KNaB2H8 (R-3m) by HSE06 -> calculated band gap 7.7 eV
La2RhAu3Al4 (P-4m2) by r2SCAN -> permittivity at 633 nm (ε1) -3.4, permittivity at 633 nm (ε2) 13
intermetallic In8GaSn6 (R-3) by r2SCAN -> width of hyperbolic range 0.00 eV, mean interband ε2 from 800 to 2500 nm 103
RaLaCuO5B (P4bm) by r2SCAN -> formation energy -2.7 eV/atom
Au2Rb2P2S6 (C2/m) by r2SCAN+rVV10 -> electron mass (along b) 0.20 m_e, electron mass (at 2° from c) 0.30 m_e, electron mass (at 2° from the normal to the bc plane) 3.3 m_e
intermetallic Zr2CuAl5 (Pbam) by r2SCAN -> resistivity times mean free path along worst axis 18.4 ×10⁻¹⁶ Ω m²
barium palladium phosphide (Ba2Pd8P) (Amm2) by r2SCAN -> resistivity times mean free path along worst axis 64.4 ×10⁻¹⁶ Ω m²
intermetallic La2Ni2Sn3 (Cmcm) by r2SCAN -> field gradient Vzz (Ni) -1.47 ×10²¹ V/m², field gradient's asymmetry (Ni) 0.37, quadrupole coupling size (Ni) 5.75 MHz, highest NQR line (Ni) 2.94 MHz